First-principles data

* Pd3Ge (I4/mcm, tetragonal): SevenNet-0 (machine-learned potential) mean atomic volume 15.4 Å3/atom
* Zr2N2O (I4/mmm, tetragonal): DFT (LDA) mean atomic volume 17.2 Å3/atom